Computed values

At the PBEsol level, ZrTa2C3 [I4/mmm] (-2.4% uniaxial strain along [100]) shows a volume of 11.3 Å³ per atom. According to PBEsol, rhombohedral TaWCo₉Cu [R3m] has a lowest optical phonon at the zone centre (negative if imaginary) of 103.2 cm⁻¹. At the r²SCAN level, tetragonal Tl₂PbF₂I₄ [I4/mmm] shows a volume of 33.5 Å³ per atom. According to HSE06, tetragonal Zr₂AuNiCu₂In₂ [P4̄m2] has a formation energy of -0.43 eV per atom. According to r²SCAN, ZrMoSi [Pnma] (+2% biaxial strain in the (100) plane) has a theoretical band gap of 0.00 eV. According to PET-OMat-S+D3(BJ) (machine-learned potential), rhombohedral CaPS₃ [R3̄] (+3% [11̄00] uniaxial strain) has a volume of 23.0 Å³ per atom. At the PBEsol level, cubic TaRuNi₄ [F4̄3m] shows a volume of 11.8 Å³ per atom. According to LDA (VWN), monoclinic La₄NiPt₃Sn₂ [Cm] (ε_biax = +2% in the (010) plane, all other strains zero) has a density of states within about 0.2 eV of the Fermi level of 0.735 states/eV per atom. According to r²SCAN, Cs2FeBrF6 [I4/mmm] (+2.4% uniaxial strain along [110], other dimensions held) has a magnetic moment of 0.50 μB per atom. At the rev-vdW-DF2 level, tetragonal RuBi₄Cl₂ [I4/m] (remark: doubtful) shows a hole mass (harmonic mean over directions) of 2.263 m_e. At the r²SCAN level, trigonal Ta₄V₆GeSi [P3̄m1] shows a formation energy of -0.33 eV per atom. At the HSE06 level, orthorhombic Th₄N₂Bi₂SO [C222] (ε_biax = +1.5% in the (100) plane, all other strains zero) shows a theoretical smallest direct gap of 0.621 eV, an energy relative to the unstrained cell of 6.094 meV/atom and a mean in-plane stress, positive in tension of 2.815 GPa. At the vdW-DF-cx level, rhombohedral MgO (magnesia) [R3m] shows a theoretical band gap of 3.57 eV. When MgO (rock-salt, Fm-3m) is measured, the band gap is 7.8 eV (approximate). According to LDA, tetragonal AgH₄WNTe₄ [I4̄] has a formation energy of -0.16 eV per atom. At the rSCAN level, hexagonal Al₄SnC₂Se [P6̄m2] shows a density of states within about 0.2 eV of the Fermi level of 0.122 states/eV per atom. According to PET-OMat-S (machine-learned potential), MgCd3S4 [I-42m] has a formation energy of -0.84 eV per atom.